With PBEsol, we obtain for Al5N6Sc (C2/m, monoclinic) (ε_[010] = -2%, uniaxial) a distance from Sc to its farthest first-shell neighbor of 2.162 angstrom and a mean transverse strain ε_trans of 0.355 %.
With r2SCAN+rVV10, we obtain for SnPtS2Se2 (C2/m) a formation energy per atom of -0.48 eV per atom.